hydrogenated amorphous silicon carbonitride (SiCN:H) with 39% H (modelled as Si36N22C28H54), reaction Si-C + HCl → Si-Cl + H-C of one molecule with one Si-C bond, at one 1.89 Å bond picked for a low transition state and for a low product, with the attacked Si bonded to 1 H, 1 N and 2 C, and the leaving C to 1 H and 3 Si at angles of 90°, 110° and 146° to the bond | transition-state theory on r2SCAN+rVV10 (remark: not checked against measurements; the glass is a bond-switching model; the highest of 2 saddles; no tunnelling or back reaction) | base-10 logarithm of the ZPE-inclusive rate prefactor in s⁻¹ at 900 °C 11.8
grain-boundary Cl in bcc Mo, S3 (112)[1-10] symmetric tilt boundary, most stable interstitial site, one solute atom per 0.73 nm² | r²SCAN (remark: this method missed its lab check) | solute segregation energy, referenced to a substitutional site in bulk Mo (negative values favour segregation) 0.67 eV
wurtzite AlN in P63mc, interstitial Ta | DD-RSH-CAM (remark: a lower state may be missing; spin-orbit coupling matters here, and is left out; less sure for a partly filled d or f shell; this method missed its lab check) | acceptor ionization energy (0/-) 5.49 eV | (0/-) thermodynamic transition level below the conduction band edge 0.91 eV
ScPt2In in Fm-3m, r2SCAN structure | PBEsol (remark: the lattice has imaginary phonons at 295 K in one or more functionals) | Fermi velocity averaged over the Fermi surface 7.63 ×10⁵ m/s
bare anatase TiO2(101), ligand transfer O* + Hacac → O-H* + acac*, which hands acac to a top Ti atom (originally bonded to 5 O), 1.55 nm² cell | r2SCAN+rVV10 (remark: not checked against measurements; a lower path may exist) | E_a from the adsorbed state 0.40 eV | transition-state energy relative to the separated reactants -0.93 eV | activation energy of the reverse reaction 0.60 eV | overall barrier (largest rise from any state to a later one) 0.40 eV
titanium aluminide in P4/mmm, S trapped at a vacancy of Al, S next to 8 Ti and 4 Al | PBEsol on rescaled r2SCAN geometries (remark: not checked against measurements; run without spin, though r2SCAN would give the crystal moments) | vacancy trapping energy of interstitial sulfur neglecting zero-point energy (positive when trapping is favorable) 3.00 eV | trapping energy of interstitial sulfur at the vacancy (positive if trapping is favourable, including r2SCAN zero-point energy) 3.05 eV
gaseous RuI(CO)2, name: dicarbonyliodoruthenium | B2GP-PLYP-D3(BJ)//ωB97X-D3(BJ) (remark: not checked against measurements) | vertical ionisation energy (VIE) 8.85 eV | IP_ad 8.32 eV | adiabatic electron affinity 3.17 eV
benzene adsorbed on bare C54-TiSi2(001), coverage 0.64 per nm², intact | rev-vdW-DF2 (remark: the thin slab distorts; the surface is metastable, as it has a lower form) | shortest interfacial C-Ti bond, adsorbate C to substrate Ti 2.75 Å
substrate-free ZrO2 film 8 cation layers thick, cut parallel to the (-101) plane of the monoclinic P21/c crystal, 1×2 cell, bare | r2SCAN+rVV10 (remark: not checked against measurements) | tensile (+) or compressive (−) surface stress along the cell's 5.23 Å axis -3.53 N/m | surface stress in the in-plane direction orthogonal to the 5.23 Å edge of the surface cell (positive values tensile) 1.67 N/m | magnitude of the shear component of the surface stress along the 5.23 Å axis 0.00 N/m
clean (100)-oriented TiN surface, reaction [C5H4N]* + Mo(NtBu)2(NMe2)2 → NMe2* + [C5H4N]Mo(NtBu)2(NMe2)* (Mo(NtBu)2(NMe2)2 = bis(tert-butylimido)bis(dimethylamido)molybdenum) at a full inhibitor layer of pyridine (bound by pyridine → C5H4N* + ½ H2; 4.5 per nm²), less one molecule per cell,, 1.78 nm² cell | optB88-vdW//r2SCAN+rVV10 (remark: not checked against measurements; from a constrained structure, not a true saddle) | transition-state energy relative to the separated reactants 3.16 eV | activation barrier relative to the adsorbed state 4.13 eV
diplatinum silicide in I4/mmm, Si-on-Pt antisite defect | PBEsol + dilute-defect thermodynamics (remark: not checked against measurements) | effective defect formation energy E_f,eff from the local Arrhenius slope of concentration at 300 °C, stoichiometric compound 2.75 eV | Arrhenius formation energy at 300 °C in Pt-rich material (0.2 at.% excess Pt) 4.69 eV | Arrhenius formation energy at 300 °C in Si-rich material (0.2 at.% excess Si) 0.00 eV
gaseous TaCl5(NMe3) | PBE0-D3(BJ) | d_min(Ta-Cl), central atom to ligand 2.269 Å | max. Ta-Cl bond length (central atom to ligand) 2.331 Å | Ta-L bond length (L bound through N) 2.491 Å | IAO partial charge of the central Ta atom 1.32 e | Bader partial charge on the Ta centre 2.66 e
amorphous InGaZnO4, O atom (bonded to 1 In and 2 Ga; 3.27 Å from the defect) at an O vacancy holding one H (charge +1; as H on metal; the missing O was bonded to 3 In and 1 Zn; nearest metals Zn at 1.9 Å, In at 2.0 Å, In at 2.4 Å, In at 2.4 Å and Ga at 3.5 Å) | HSE06 on r2SCAN geometries (remark: such values missed their lab check; a learned potential made the glass) | ¹⁷O quadrupolar coupling constant C_Q 4.36 MHz
Si2H6/H:4H-SiC(0001), with each top-layer Si bonded to a single H, coverage 1.02 per nm², intact | r2SCAN+rVV10 | minimum non-bonding separation of adsorbate Si from surface H 3.19 Å | largest change in Si-Si bond length on adsorption 0.002 Å | largest change in Si-H bond length on adsorption -0.001 Å
amorphous In-Ga-Zn oxide (In:Ga:Zn = 1:4:1), nearest metal to an H on metal at an O vacancy holding one H (charge -1; with two electrons trapped on metals) | r2SCAN ΔSCF (remark: not checked against measurements; a learned potential made the glass; some sites may ionize in a larger cell; some sites include a lasting rearrangement of the glass; most sites are probably less stable than at charge +1) | 1-sigma scatter of the Ga 2p core-electron binding energy shift (ΔCEBE) across 6 sites where the atom concerned is gallium 0.31 eV
Ba-doped polar orthorhombic ZrO2 (Pca2₁) with Ba on 3.12% of cation sites and charge-compensating vacancies on 1.56% of O sites, clamped to the polar phase's (111) plane at +1% biaxial strain, in its own lowest orientation, one quasi-random Zr31BaO63 cell | r²SCAN (remark: not checked against measurements) | shortest pseudocubic lattice parameter 5.095 Å | middle pseudocubic lattice parameter 5.139 Å | longest pseudocubic lattice parameter 5.331 Å
non-crystalline In-Zn oxide of metal composition In:Zn = 5:1, In atom (bonded to 6 O; to 5 O without the defect; 2.63 Å from the defect) at interstitial H (charge -1; as a hydroxyl; nearest metals In at 2.4 Å, In at 2.6 Å, In at 2.6 Å, In at 2.9 Å and In at 3.0 Å) | LAK on r2SCAN geometries (remark: such values missed their lab check, which had only other elements; a learned potential made the glass; it may ionize in a larger cell; metals trap two of the electrons, and in HSE06 such forms are almost never as stable as charge +1; includes a lasting rearrangement of the glass) | indium-115 quadrupolar coupling C_Q 105 MHz
F* on Si-terminated CoSi2(111) (* = surface-bound atom) | detailed balance with unit sticking on RPBE//rev-vdW-DF2 (remark: the same calculation in rev-vdW-DF2 missed its lab check on binding energies) | base-10 logarithm of the desorption rate constant in s⁻¹ at 200 °C -33.2 | base-10 logarithm of the desorption rate constant in s⁻¹ at 300 °C -24.9 | base-10 logarithm of the desorption rate constant in s⁻¹ at 400 °C -19.1
ferroelectric orthorhombic hafnium oxide, Cu substitutional on Hf | DD-RSH-CAM (remark: the carriers may be the host's own; a charge may not be stable; a further charge may be stable; this method missed its lab check) | maximum stable charge state 4 e
a-Si3N4 with 4.3 F/nm² and 4.3 NH/nm², (cyclopentadienyl)tris(dimethylamido)hafnium adsorbed, 1.16 nm² cell, gas at 10 Pa | transition-state theory on rev-vdW-DF2//r2SCAN+rVV10 (remark: not checked against measurements; one patch of a glass that a learned potential made; the adsorbed molecule has a nearly broken bond; the slab has a lower form) | log10 of the equilibrium fractional coverage of the molecular (non-dissociated) precursor state at 250 °C, ignoring its reactions -11.1
A-type lanthanum oxide, Si substitutional on La next to an O-site vacancy, in its lowest form at each charge | r²SCAN (remark: its two charges lie on unlike sites or axes; not checked against measurements) | (2+/+) thermodynamic transition level above the valence band edge 3.29 eV | shift per unit pressure of the (+2/+1) defect level measured from the valence band edge, E_T − E_V -3 meV/GPa | pressure coefficient of the depth of the (+2/+1) charge transition level below the conduction band edge 5 meV/GPa
Si–H bond-breaking reaction of Si(OSiH3)3–H, a cluster model for native SiO_x on Si, with OH⁻(aq), 3 further explicit waters, etchant at 1 mol/L, associative path | DLPNO-CCSD(T)/CBS//B3LYP-D4 plus ωB97M-V/SMD solvation (remark: this method missed its lab check) | ΔG of the reactant complex vs. separated reactants (25 °C) 43.1 kJ/mol | first transition-state free energy with respect to infinitely separated reactants (silicon–oxygen bond formation and hydrogen transfer, 25 °C) 49.7 kJ/mol | ΔG(INT1, adduct) at 25 °C relative to separated reactants 5.5 kJ/mol | G(TS2) − G(separated reactants) for the Si–H bond-breaking step at 25 °C 58.9 kJ/mol | Gibbs free energy of the second intermediate (bond cleaved, new group on the central atom) relative to the separated reactants at 25 °C 34.9 kJ/mol | relative free energy of TS3 (2 H transfers, 25 °C, isolated reactants = 0) 40.3 kJ/mol
Al at the coincidence heterointerface formed by Ta-terminated trigonal Ta2N(0001) and Cu(111), one solute atom per 0.72 nm², matched at 13:9 surface cells, rotated by 13.9°, Ta2N strained by -1.2% and -1.2% | r²SCAN (remark: not checked against measurements; an idealized interface, with no sites tried inside the Ta2N; the conductor would break within itself first) | E_seg,FS (solute, bulk Cu substitutional site to Ta2N fracture surface, negative if bound) 0.56 eV
non-crystalline Ga-Zn oxide of metal composition Ga:Zn = 1:5, Zn atom (neighbours O at 1.94, 2.02 and 2.02 Å; nearest metal Zn at 2.73 Å; 1.82 Å from the defect) at an O vacancy (charge +1; the missing O was bonded to 1 Ga and 2 Zn; nearest metals Zn at 1.7 Å, Zn at 1.8 Å, Ga at 2.5 Å, Zn at 2.7 Å and Zn at 2.8 Å) | LAK on r2SCAN geometries (remark: not checked against measurements; a learned potential made the glass; the isotropic part lacks core polarization; this form is never the stable one in HSE06) | A_iso(⁶⁷Zn) 192 MHz | principal ⁶⁷Zn hyperfine coupling constant of smallest magnitude 180 MHz | intermediate-magnitude ⁶⁷Zn A-tensor principal component 183 MHz | largest-magnitude ⁶⁷Zn A-tensor principal component 214 MHz